Simulation summary

formula & system & theory & remark & result \\
\hline
Si on In's site with added H near the interface of amorphous Al2O3 on bixbyite In2O3(001) & 3.7 Å into the bixbyite In2O3 from interface 1 & HISS & one site in one model; not checked against measurements & binding energy (positive if bound) relative to a free H atom (Fermi level at the VBM of bixbyite In2O3) 5.94 eV; binding energy (positive if bound) relative to a free H atom (Fermi level at mid-gap of bixbyite In2O3) 4.17 eV; binding energy (positive if bound) relative to a free H atom (Fermi level at the CBM of bixbyite In2O3) 2.40 eV \\
oxygen vacancy with incorporated hydrogen near the interface between amorphous HfO$_{2}$ and the amorphous InGaZnO$_{4}$ beneath it & d$_{int}$ = 1.1 Å (in a-HfO$_{2}$, from interface #1) & HISS & one site in one model; a nearby site is lower; a lower state of another sort isn't counted; a lower structure may be missing; the passivant doesn't stay bonded at the defect; its depth differs with its charge; not checked against measurements & binding energy (positive if bound) relative to a free H atom (charge +2 before and after) 2.63 eV \\
an O vacancy with added H near the interface of amorphous Al2O3 on amorphous InGaZn4O7 & 0.1 Å into the amorphous Al2O3 from interface 1 & HSE06 hybrid DFT & one site in one model; a nearby site is lower; a lower state of another sort isn't counted; a lower structure may be missing; the passivant doesn't stay bonded at the defect; includes a wider rearrangement of the stack; its depth differs with its charge; not checked against measurements & binding energy (positive if bound) relative to a free H atom (charge +2 before and after) 0.62 eV \\
oxygen vacancy with incorporated hydrogen near the interface between amorphous SiO$_{2}$ and the amorphous InGaZnO$_{4}$ beneath it & d$_{int}$ = 2.2 Å (in a-InGaZnO$_{4}$, from interface #2) & HISS & one site in one model; the passivant doesn't stay bonded at the defect; includes a wider rearrangement of the stack; an unsure charge correction; not checked against measurements & binding energy (positive if bound) relative to a free H atom (Fermi level at the CBM of amorphous InGaZnO4) 2.41 eV \\